Calculated properties

With HSE06, we obtain for manganese tungstate (P2/c, monoclinic) (ferromagnetic (100) sheets with alternating magnetization) a computed energy band gap of 2.6 eV. With r2SCAN+D3(BJ), we obtain for BiSbSe2Te (R3m, rhombohedral) a computed energy band gap of 0.6 eV. Experiment gives BiSbSe2Te (phase not stated) a band gap of 0.3 eV (single crystal, approximate, bulk gap of topological insulator).